Simulation summary

Al<sub>2</sub>InGa<sub>5</sub>As<sub>7</sub>Sb in Pm
functional: SCAN+rVV10
remark: doubtful: it includes the strain energy of another functional's geometry
energy of mixing from In3Ga5As7Sb and Al3Ga5As7Sb in the Pm structure: 4.430 meV/atom